## SrHfNi10 (Pmmm, #47)
r2SCAN results
Fermi-level density of states g(E_F) in the presence of SOC: 0.77 per eV per atom

## PdAg2Au8 (C2/m, #12)
r2SCAN results
Fermi-level density of states g(E_F) in the presence of SOC: 0.29 per eV per atom